With LDA, we obtain for hexagonal Hf1 N2 Nb1 [No. 187] a cell volume per atom of 10.8 Å^3/atom.
With GFN1-xTB (tight binding), we obtain for PbGe7 [I-42m] a cell volume per atom of 26.1 Å^3/atom.